Simulation summary

| Compound | Space group | System | Method | Remark | Valence band maximum below the vacuum level [eV] |
|---|---|---|---|---|---|
| ordered Al₀.₅Ga₀.₅N (112̄0) surface | P3m1 | 7.9 Å thick film | PBE | - | 5.67 |
| GeSb₂Se₂Te₂ | - | two-dimensional crystal | LDA | doubtful | 6.03 |